DFT results

## ZrRhPdSn (F-43m)
r2SCAN meta-GGA results
⟨V_Bader⟩(Zr): 13.2 Å³
⟨V_Bader⟩(Rh): 19.9 Å³
⟨V_Bader⟩(Pd): 18.5 Å³
⟨V_Bader⟩(Sn): 18.4 Å³

## Ni₂Rh₃Ir (P4/mmm)
r2SCAN meta-GGA results
⟨V_Bader⟩(Ni): 10.6 Å³
⟨V_Bader⟩(Rh): 14.0 Å³
⟨V_Bader⟩(Ir): 14.4 Å³

## Ca2PdAu3 (Pmm2)
r2SCAN meta-GGA results
⟨V_Bader⟩(Ca): 13.7 Å³
⟨V_Bader⟩(Pd): 24.1 Å³
⟨V_Bader⟩(Au): 27.1 Å³

## K₂Ni₂PuS₄ (C2/m)
r2SCAN meta-GGA results
⟨V_Bader⟩(K): 21.1 Å³
⟨V_Bader⟩(Ni): 12.6 Å³
⟨V_Bader⟩(Pu): 19.0 Å³
⟨V_Bader⟩(S): 28.1 Å³

## MnAuTe₂ (P2₁/m)
r²SCAN+rVV10 results
⟨V_Bader⟩(Mn): 12.7 Å³
⟨V_Bader⟩(Au): 31.5 Å³
⟨V_Bader⟩(Te): 33.8 Å³

## C₁₈H₂₆N₄O₁₀S₂ (P-1)
r²SCAN+rVV10 results
⟨V_Bader⟩(C): 9.6 Å³
⟨V_Bader⟩(H): 4.3 Å³
⟨V_Bader⟩(O): 17.3 Å³
⟨V_Bader⟩(N): 13.3 Å³
⟨V_Bader⟩(S): 3.6 Å³

## PuBr₂Cl₅ (C2/m)
r²SCAN+rVV10 results
⟨V_Bader⟩(Pu): 17.0 Å³
⟨V_Bader⟩(Br): 35.9 Å³
⟨V_Bader⟩(Cl): 32.6 Å³

## MnNi₂Zn₂ (C2/m)
r2SCAN meta-GGA results
⟨V_Bader⟩(Mn): 11.1 Å³
⟨V_Bader⟩(Ni): 12.7 Å³
⟨V_Bader⟩(Zn): 12.1 Å³

## copper(III) oxide (R-3c)
r2SCAN meta-GGA results
⟨V_Bader⟩(Cu): 7.5 Å³
⟨V_Bader⟩(O): 10.6 Å³

## Rh₄Zn (I4/m)
r2SCAN meta-GGA results
⟨V_Bader⟩(Rh): 14.5 Å³
⟨V_Bader⟩(Zn): 10.4 Å³

## FeVO3 (P21/c)
r²SCAN+U results
⟨V_Bader⟩(Fe): 9.6 Å³
⟨V_Bader⟩(V): 7.1 Å³
⟨V_Bader⟩(O): 12.2 Å³

## MnAu₁₄Sb (Amm2)
r2SCAN meta-GGA results
⟨V_Bader⟩(Mn): 11.6 Å³
⟨V_Bader⟩(Au): 18.2 Å³
⟨V_Bader⟩(Sb): 19.0 Å³